TASK gives a Si vacancy near the interface of SiO2 on 4H-SiC(1-100) (3.8 Å into the 4H-SiC from interface 2, at a site bonded to 4 C) (remark: one site in one model; one charge is only metastable; the same calculation in HSE06 missed its lab check) a trap energy ET − EV for the -3/-4 transition, with EV of 4H-SiC of 3.00 eV.